When the reaction HfCp(NMe2)3 → C11H22HfN3* + H* (by C-H scission; HfCp(NMe2)3 = (cyclopentadienyl)tris(dimethylamido)hafnium) at a full inhibitor layer of 1,3-dimethylimidazol-2-ylidene (bound by IMe → C5H7N2* + ½ H2; 3.8 per nm²) on clean (0001) surface of ruthenium (1.57 nm² slab cell, gas phase at 10 Pa) is calculated with transition-state theory on rev-vdW-DF2//r2SCAN+rVV10 (remark: not checked against measurements; from a constrained structure, not a true saddle; with estimated vibrations), the Arrhenius activation energy of the reaction from the adsorbed state at 250 °C is 3.72 eV, the log k (base 10, k in s⁻¹) for the surface reaction from the adsorbed state at 250 °C is -27.5 and the log10 of the fraction of impinging molecules that react at 250 °C is -42.0.